Computed values

HISS predicts that Hf substituting for Sc (8-fold site) in Sc₄IrCoNi₂ (No. 166) (site fraction 1/16) has a density of states within about 0.4 eV of the Fermi level of 0.459 states/eV per atom.

BLYP gives a two-dimensional crystal of CuGeO₃ (copper germanate) an electron affinity of 5.78 eV.